Compound; Space group; Method; Remark; Result
Y2TaNbO8; P2; TPSS; doubtful: it includes the strain energy of another functional's geometry; formation energy -3.20 eV/atom
TaNbCN; P3m1; PET-OMat-S (machine-learned potential); -; lowest optical phonon at the zone centre (negative if imaginary) 142.6 cm⁻¹